Calculated properties

polar orthorhombic (Pca21) ZrO2 with Mg on 3.12% of the cation sites and compensating vacancies on 1.56% of the O sites, (001) film at -2% biaxial strain, one quasi-random Zr31MgO63 cell, uniform polarization reversal with the polar and spacer layers swapping roles | r²SCAN+rVV10 (remark: this method missed its lab check; real films switch at far lower fields) | intrinsic coercive field from the maximum slope of the switching path, forward: 8.9 MV/cm | theoretical intrinsic coercivity from the steepest slope of the polarization-reversal path, backward: 7.2 MV/cm
HF attack on a Ge(SiH3)2F-SiH3 cluster representing SiGe with Ge–Si bond rupture in aqueous medium, 3 extra explicit H2O, [etchant] = 1 M, associative pathway | PBE0-D3(BJ)/SMD//B3LYP-D4 (remark: this method missed its lab check) | ΔG of the reactant complex vs. separated reactants (25 °C): 27.6 kJ mol⁻¹ | relative Gibbs energy of the intermediate adduct (25 °C, separated reactants taken as zero): 41.4 kJ mol⁻¹ | relative Gibbs energy of TS2 (Ge-Si cleavage and H transfer, 25 °C, separated reactants = 0): 157.3 kJ mol⁻¹ | ΔG(separated reactants → product complex) at 25 °C: 22.4 kJ mol⁻¹
the gas-phase reaction Co(C2H4)(CO)2(NO) → Co(CO)2(NO) + C2H4 | a collision-limit estimate on PBE0-D3(BJ) (remark: not checked against measurements; the functionals disagree widely) | upper bound on log10(k∞/s⁻¹) at 200 °C: 7.5 | upper bound on log10(k∞/s⁻¹) at 300 °C: 9.4 | upper bound on log10(k∞/s⁻¹) at 400 °C: 10.7
RuSi (space group Pm-3m), off-center Cl on the Ru site | r²SCAN + defect scattering theory (remark: not checked against measurements) | dilute-limit defect resistivity per at.%: 24.4 μΩ cm per at.%